When Ga3AlSb2As2 (space group Pmm2) (superlattice with 2/2 periodicity) is calculated with PET-MAD-S 1.6 (machine-learned potential), the bulk modulus B0 is 57 GPa. We ran PET-MAD-S 1.6 (machine-learned potential) on K2PtSeS (space group Pmmm) (1 + 1 superlattice) and found that its bulk modulus B0 is 34 GPa.